DFT results

According to ωB97M-V//ωB97X-D3(BJ), the gas-phase protolysis Pt(CH3)Cp(OH)2 + H2O → PtCp(OH)3 + CH4 (remark: this method missed its lab check on transition metals' reaction enthalpies) has a 298 K reaction enthalpy of 30.6 kJ/mol, a ΔG_rxn (100 °C, 1 bar) of 37.7 kJ/mol, a ΔG_rxn (200 °C, 1 bar) of 39.4 kJ/mol, a ΔG_rxn (300 °C, 1 bar) of 41.3 kJ/mol and a ΔG_rxn (400 °C, 1 bar) of 43.2 kJ/mol.
At the r²SCAN-D4//ωB97X-D3(BJ) level, the protolytic elimination of HCl from In(NH₂)Cl₂ + NH₃ to form In(NH₂)₂Cl in the gas phase shows a 298 K reaction enthalpy of 100.1 kJ/mol.